Relaxed structures from a DFT study of these cases:
- off-center Cl on Hf's site in Al3Hf (I4/mmm)
- Cl on Al's site in Al3Hf (I4/mmm)
- an added Cl atom in Al3Hf (I4/mmm)

They can include metastable forms and reference structures, such as a clean host or a free molecule. Learned potentials proposed many of the starting structures, and made any amorphous part.

A periodic cell (Al192ClHf64), relaxed in r2SCAN:
257
Lattice="0 0 17.7043 0 15.692 8.8522 -15.692 0 8.8522" pbc="T T T"
Al -1.779 0 1.965
Al -3.89 0 3.226
Cl -0.012 0 4.426
Hf -1.938 1.809 4.426
Hf -5.783 1.881 4.426
Al -3.895 3.924 4.426
Al -0.022 3.887 4.426
Hf -1.948 5.88 4.426
Al -3.89 0 5.627
Al -9.801 0 6.636
Al -7.869 2.001 6.647
Al -5.918 3.951 6.646
Al -3.919 5.884 6.639
Al -1.956 7.841 6.639
Al -1.922 3.962 6.662
Al -6.105 0 6.756
Al -3.916 2.19 6.766
Al -1.779 0 6.888
Hf -11.753 0 8.831
Hf -3.933 0 8.821
Al -1.955 9.795 8.834
Hf -7.866 0 8.878
Al -9.808 1.973 8.857
Al -5.9 1.979 8.918
Hf -7.856 3.936 8.86
Hf -3.924 3.95 8.883
Al -9.808 5.891 8.857
Al -5.892 5.894 8.865
Al -1.955 5.897 8.871
Hf -3.923 7.846 8.852
Al -1.949 1.982 8.972
Al -13.681 0 10.93
Al -15.668 2.036 10.924
Al -3.916 13.502 10.939
Al -1.922 11.73 11.042
Al -9.819 0 11.069
Al -5.887 0 11.07
Al -1.965 0 11.082
Al -11.772 1.967 11.057
Al -7.855 1.967 11.076
Al -3.926 1.965 11.077
Al -13.718 3.928 11.057
Al -9.817 3.923 11.07
Al -5.893 3.932 11.077
Al -1.957 3.937 11.085
Al -11.77 5.882 11.07
Al -7.851 5.888 11.072
Al -3.923 5.898 11.074
Al -9.811 7.842 11.071
Al -5.887 7.848 11.068
Al -1.956 7.851 11.065
Al -7.854 9.797 11.068
Al -3.919 9.808 11.065
Al -5.918 11.741 11.058
Al -11.787 0 13.278
Al -7.855 0 13.278
Al -3.924 0 13.278
Hf -13.835 1.856 13.278
Hf -9.825 1.956 13.278
Hf -5.885 1.961 13.278
Hf -1.962 1.963 13.278
Al -11.799 3.893 13.278
Al -7.854 3.919 13.278
Al -3.923 3.928 13.278
Hf -13.74 5.863 13.278
Hf -9.818 5.874 13.278
Hf -5.886 5.888 13.278
Hf -1.958 5.893 13.278
Al -15.684 7.839 13.278
Al -11.77 7.836 13.278
Al -7.849 7.844 13.278
Al -3.918 7.853 13.278
Hf -13.724 9.802 13.278
Hf -9.799 9.811 13.278
Hf -5.88 9.807 13.278
Hf -1.948 9.812 13.278
Al -11.763 11.764 13.278
Al -7.813 11.794 13.278
Al -3.895 11.768 13.278
Al -0.022 11.805 13.278
Hf -9.805 13.726 13.278
Hf -5.783 13.811 13.278
Hf -1.938 13.883 13.278
Al -9.819 0 15.487
Al -5.887 0 15.486
Al -1.965 0 15.475
Al -11.772 1.967 15.5
Al -7.855 1.967 15.481
Al -3.926 1.965 15.479
Al -13.718 3.928 15.499
Al -9.817 3.923 15.486
Al -5.893 3.932 15.48
Al -1.957 3.937 15.472
Al -15.677 5.893 15.494
Al -11.77 5.882 15.487
Al -7.851 5.888 15.484
Al -3.923 5.898 15.482
Al -13.722 7.843 15.488
Al -9.811 7.842 15.485
Al -5.887 7.848 15.489
Al -1.956 7.851 15.491
Al -15.684 9.796 15.484
Al -11.765 9.798 15.487
Al -7.854 9.797 15.488
Al -3.919 9.808 15.491
Al -5.918 11.741 15.499
Al -1.922 11.73 15.515
Al -13.717 11.758 15.479
Al -9.81 11.757 15.489
Al -11.759 13.723 15.482
Al -7.869 13.691 15.499
Al -13.681 0 15.626
Al -15.668 2.036 15.632
Al -3.916 13.502 15.618
Al -5.9 1.979 17.638
Al -1.949 1.982 17.585
Al -13.713 13.716 17.634
Hf -11.753 0 17.726
Hf -7.866 0 17.679
Hf -3.933 0 17.736
Al -9.808 1.973 17.7
Hf -15.677 3.949 17.734
Hf -11.762 3.932 17.708
Hf -7.856 3.936 17.696
Hf -3.924 3.95 17.673
Al -13.718 5.893 17.716
Al -9.808 5.891 17.7
Al -5.892 5.894 17.691
Al -1.955 5.897 17.686
Hf -15.682 7.846 17.704
Hf -11.765 7.846 17.704
Hf -7.85 7.846 17.704
Hf -3.923 7.846 17.704
Al -13.718 9.799 17.693
Al -9.808 9.801 17.709
Al -5.892 9.798 17.718
Al -1.955 9.795 17.723
Hf -15.677 11.743 17.674
Hf -3.924 11.742 17.735
Hf -11.762 11.76 17.701
Hf -7.856 11.756 17.712
Al -9.808 13.719 17.709
Hf -15.661 0 17.759
Al -13.713 1.976 17.774
Al -5.9 13.713 17.771
Al -1.949 13.71 17.824
Al -6.105 0 19.801
Al -3.916 2.19 19.791
Al -15.668 13.656 19.776
Al -13.712 0 19.939
Al -9.801 0 19.92
Al -15.68 1.974 19.942
Al -11.759 1.969 19.927
Al -7.869 2.001 19.91
Al -13.717 3.934 19.93
Al -9.81 3.935 19.92
Al -5.918 3.951 19.91
Al -1.922 3.962 19.894
Al -15.684 5.896 19.925
Al -11.765 5.894 19.922
Al -7.854 5.895 19.921
Al -3.919 5.884 19.917
Al -13.722 7.849 19.921
Al -9.811 7.85 19.924
Al -5.887 7.844 19.92
Al -1.956 7.841 19.918
Al -15.677 9.799 19.915
Al -11.77 9.81 19.922
Al -7.851 9.804 19.924
Al -3.923 9.794 19.927
Al -13.718 11.764 19.909
Al -9.817 11.769 19.923
Al -5.893 11.76 19.929
Al -1.957 11.755 19.937
Al -11.772 13.725 19.909
Al -7.855 13.725 19.928
Al -3.926 13.727 19.93
Al -15.686 0 22.13
Al -11.761 0 22.13
Al -7.85 0 22.13
Hf -13.722 1.966 22.13
Hf -9.805 1.966 22.13
Al -15.688 3.929 22.13
Al -11.763 3.928 22.13
Al -7.813 3.898 22.13
Hf -13.724 5.89 22.13
Hf -9.799 5.881 22.13
Hf -5.88 5.885 22.13
Al -7.849 7.848 22.13
Al -3.918 7.839 22.13
Al -15.684 7.853 22.13
Al -11.77 7.856 22.13
Hf -13.74 9.829 22.13
Hf -9.818 9.818 22.13
Hf -5.886 9.804 22.13
Hf -1.958 9.799 22.13
Al -11.799 11.799 22.13
Al -7.854 11.773 22.13
Al -3.923 11.764 22.13
Hf -9.825 13.736 22.13
Hf -5.885 13.731 22.13
Hf -1.962 13.729 22.13
Hf -13.835 13.836 22.13
Al -13.712 0 24.321
Al -15.68 1.974 24.319
Al -11.759 1.969 24.334
Al -13.717 3.934 24.331
Al -9.81 3.935 24.341
Al -15.684 5.896 24.336
Al -11.765 5.894 24.339
Al -7.854 5.895 24.34
Al -13.722 7.849 24.34
Al -9.811 7.85 24.337
Al -5.887 7.844 24.341
Al -15.677 9.799 24.346
Al -11.77 9.81 24.339
Al -7.851 9.804 24.337
Al -3.923 9.794 24.334
Al -9.817 11.769 24.338
Al -5.893 11.76 24.332
Al -1.957 11.755 24.324
Al -7.855 13.725 24.333
Al -3.926 13.727 24.331
Al -13.718 11.764 24.351
Al -11.772 13.725 24.352
Al -15.668 13.656 24.485
Al -1.949 13.71 26.437
Hf -15.661 0 26.502
Al -13.713 1.976 26.486
Hf -15.677 3.949 26.526
Al -13.718 5.893 26.545
Al -5.892 9.798 26.543
Hf -3.924 11.742 26.526
Hf -7.856 11.756 26.548
Al -5.9 13.713 26.49
Hf -11.762 3.932 26.553
Hf -15.682 7.846 26.556
Hf -11.765 7.846 26.556
Hf -7.85 7.846 26.556
Al -13.718 9.799 26.568
Al -9.808 9.801 26.552
Hf -15.677 11.743 26.587
Hf -11.762 11.76 26.56
Al -13.713 13.716 26.627
Al -9.808 13.719 26.552
Al -15.677 5.893 28.767
Al -13.722 7.843 28.773
Al -15.684 9.796 28.777
Al -11.765 9.798 28.774
Al -13.717 11.758 28.782
Al -9.81 11.757 28.772
Al -15.68 13.718 28.794
Al -11.759 13.723 28.779
Al -7.869 13.691 28.762
Al -15.688 11.763 30.983
Hf -13.722 13.726 30.983
Al -15.68 13.718 33.171

A periodic cell (Al192ClHf64), relaxed in r2SCAN:
257
Lattice="0 0 17.7043 0 15.692 8.8522 -15.692 0 8.8522" pbc="T T T"
Al -1.625 0.097 2.245
Hf -5.806 1.883 4.417
Hf -2.023 1.902 4.438
Al -0.008 3.909 4.436
Al -3.922 -0.001 5.607
Al -7.876 1.999 6.641
Al -5.922 3.953 6.641
Al -1.918 3.954 6.644
Al -3.92 5.886 6.634
Al -1.957 7.847 6.633
Al -6.114 0.001 6.749
Al -3.924 2.191 6.749
Al -1.735 0.002 6.758
Hf -3.916 7.859 8.847
Hf 0.001 7.859 8.848
Al -1.951 9.813 8.843
Hf -0.102 11.871 8.84
Al -9.819 1.962 8.857
Al -5.897 1.974 8.903
Al -1.944 1.977 8.906
Hf -7.855 3.932 8.854
Hf -3.92 3.945 8.871
Al -5.885 5.896 8.857
Al -1.952 5.898 8.857
Cl -1.966 13.735 8.859
Al -1.961 0.003 11.05
Al -13.73 0.007 11.072
Al -5.886 0.002 11.053
Al -15.617 2.049 11.064
Al -11.771 1.96 11.057
Al -7.855 1.967 11.067
Al -3.925 1.963 11.053
Al -13.702 3.944 11.06
Al -9.81 3.925 11.06
Al -5.89 3.932 11.067
Al -1.953 3.933 11.066
Al -11.761 5.89 11.06
Al -7.848 5.887 11.06
Al -3.921 5.893 11.065
Al -9.813 7.838 11.06
Al -5.883 7.848 11.057
Al -1.958 7.849 11.062
Al -7.867 9.779 11.06
Al -3.93 9.807 11.072
Al -5.972 11.694 11.064
Al -4.02 13.394 11.098
Al -1.923 11.697 11.187
Al -3.896 15.665 12.047
Al -3.926 0.003 13.217
Al -11.761 0.002 13.276
Al -7.85 0.001 13.266
Hf -13.709 1.974 13.28
Hf -9.807 1.963 13.273
Hf -5.884 1.961 13.269
Hf -1.96 1.971 13.252
Al -11.761 3.929 13.28
Al -7.846 3.923 13.27
Al -3.924 3.927 13.266
Hf -13.729 5.881 13.275
Hf -9.806 5.883 13.274
Hf -5.886 5.884 13.273
Hf -1.957 5.885 13.272
Al -11.766 7.843 13.273
Al -7.852 7.838 13.28
Al -3.925 7.838 13.276
Hf -13.723 9.8 13.27
Hf -9.804 9.806 13.275
Hf -5.897 9.786 13.28
Hf -1.953 9.782 13.294
Al -7.832 11.777 13.288
Al -0.008 11.777 13.337
Hf -5.825 13.792 13.29
Hf -2.026 13.795 13.282
Al -15.65 0.005 13.373
Al -3.928 11.727 13.373
Al -1.956 0.041 15.36
Al -13.711 0.002 15.501
Al -15.653 2.003 15.504
Al -11.76 1.965 15.489
Al -7.846 1.962 15.477
Al -3.92 1.956 15.472
Al -13.715 3.937 15.489
Al -9.807 3.926 15.486
Al -5.885 3.923 15.477
Al -1.951 3.925 15.472
Al -15.679 5.898 15.488
Al -11.765 5.89 15.489
Al -7.849 5.884 15.486
Al -3.92 5.886 15.479
Al -9.813 7.842 15.489
Al -5.888 7.837 15.489
Al -1.955 7.837 15.49
Al -13.728 7.852 15.487
Al -15.684 9.806 15.476
Al -11.775 9.805 15.487
Al -7.86 9.792 15.489
Al -3.925 9.788 15.501
Al -5.926 11.73 15.504
Al -1.921 11.731 15.508
Al -13.729 11.761 15.476
Al -9.821 11.756 15.488
Al -11.77 13.726 15.485
Al -7.877 13.687 15.496
Al -9.809 15.689 15.487
Al -3.925 13.504 15.61
Al -5.871 1.948 17.629
Al -1.938 1.956 17.638
Hf -3.921 15.69 17.643
Hf -15.665 -0.001 17.725
Al -13.717 1.968 17.713
Al -9.803 1.962 17.688
Hf -15.676 3.936 17.707
Hf -11.765 3.927 17.7
Hf -7.847 3.924 17.69
Hf -3.912 3.925 17.671
Al -13.727 5.895 17.707
Al -9.811 5.888 17.693
Al -5.885 5.88 17.688
Al -1.951 5.882 17.688
Hf -7.85 7.842 17.7
Hf -3.921 7.838 17.7
Hf -11.778 7.855 17.7
Al -13.757 9.834 17.694
Al -9.818 9.804 17.707
Al -5.891 9.794 17.713
Al -1.951 9.792 17.712
Hf -3.922 11.742 17.725
Hf -11.782 11.768 17.7
Hf -7.859 11.753 17.707
Al -13.736 13.72 17.695
Al -9.821 13.721 17.709
Hf -11.782 15.685 17.699
Hf -7.868 15.689 17.723
Al -5.9 13.713 17.758
Al -1.944 13.713 17.761
Al -3.919 2.184 19.803
Al -13.713 0.001 19.911
Al -15.678 1.971 19.913
Al -11.76 1.963 19.91
Al -7.867 1.996 19.902
Al -13.721 3.93 19.914
Al -9.813 3.931 19.909
Al -5.919 3.944 19.902
Al -1.918 3.951 19.904
Al -15.685 5.891 19.914
Al -11.767 5.888 19.911
Al -7.854 5.89 19.909
Al -3.92 5.88 19.91
Al -13.727 7.848 19.913
Al -9.811 7.844 19.911
Al -5.886 7.837 19.91
Al -1.955 7.837 19.909
Al -15.677 9.798 19.92
Al -11.771 9.804 19.913
Al -7.853 9.798 19.914
Al -3.924 9.79 19.911
Al -13.721 11.754 19.92
Al -9.814 11.762 19.914
Al -5.894 11.755 19.913
Al -1.952 11.754 19.91
Al -11.772 13.727 19.914
Al -7.856 13.722 19.918
Al -3.926 13.73 19.902
Al -9.816 15.69 19.917
Al -15.62 13.692 20.04
Al -15.681 0.004 22.065
Al -11.762 0.001 22.12
Al -7.866 -0.001 22.128
Hf -13.72 1.965 22.12
Hf -9.811 1.964 22.124
Al -15.684 3.926 22.118
Al -11.764 3.926 22.121
Al -7.822 3.899 22.125
Al -3.922 3.943 22.128
Hf -13.724 5.884 22.124
Hf -9.799 5.876 22.124
Hf -5.887 5.888 22.124
Hf -1.953 5.889 22.125
Al -15.681 7.838 22.13
Al -11.764 7.841 22.127
Al -7.849 7.841 22.121
Al -3.924 7.839 22.12
Hf -13.729 9.806 22.128
Hf -9.807 9.801 22.124
Hf -5.888 9.797 22.12
Hf -1.957 9.79 22.106
Al -11.761 11.758 22.13
Al -7.849 11.761 22.118
Al -3.927 11.758 22.065
Hf -13.705 13.722 22.146
Hf -9.808 13.726 22.124
Hf -5.894 13.729 22.104
Hf -1.961 13.73 22.109
Al -1.957 11.718 24.203
Al -3.964 13.725 24.212
Al -13.721 0.004 24.322
Al -15.676 1.966 24.317
Al -11.768 1.959 24.337
Al -13.723 3.921 24.333
Al -9.815 3.931 24.338
Al -15.683 5.884 24.334
Al -11.766 5.886 24.336
Al -7.854 5.892 24.338
Al -13.721 7.838 24.336
Al -9.809 7.843 24.336
Al -5.882 7.845 24.337
Al -15.674 9.789 24.346
Al -11.761 9.798 24.336
Al -7.844 9.8 24.333
Al -3.927 9.798 24.322
Al -13.712 11.751 24.346
Al -9.807 11.76 24.334
Al -5.889 11.753 24.317
Al -11.76 13.724 24.342
Al -7.848 13.72 24.325
Al -9.809 15.689 24.331
Al -5.879 15.689 24.324
Al -15.654 13.69 24.36
Al -13.742 1.946 26.531
Hf -15.679 3.922 26.54
Hf -11.772 3.919 26.549
Al -13.724 5.881 26.54
Hf -11.765 7.842 26.55
Hf -7.842 7.849 26.549
Al -9.804 9.801 26.54
Al -5.869 9.819 26.531
Hf -7.845 11.756 26.54
Hf -3.832 11.828 26.52
Al -9.805 13.72 26.54
Al -5.879 13.707 26.49
Hf -0.059 15.601 26.52
Hf -7.848 15.681 26.524
Al -9.809 5.886 26.555
Hf -15.682 7.839 26.551
Al -13.721 9.798 26.558
Hf -15.676 11.753 26.559
Hf -11.762 11.759 26.551
Al -13.715 13.72 26.564
Hf -3.817 15.586 26.615
Hf -11.761 15.69 26.552
Al -6.107 15.688 28.655
Al -15.676 5.89 28.765
Al -13.721 7.841 28.765
Al -15.68 9.795 28.76
Al -11.764 9.798 28.765
Al -13.718 11.757 28.76
Al -9.813 11.753 28.765
Al -15.677 13.721 28.762
Al -11.76 13.724 28.762
Al -7.874 13.687 28.756
Al -9.803 15.689 28.762
Al -15.683 11.76 30.921
Al -15.682 7.841 30.972
Al -11.764 11.759 30.972
Hf -13.713 13.726 30.958
Hf -9.812 13.722 30.977
Al -15.641 13.726 33.055
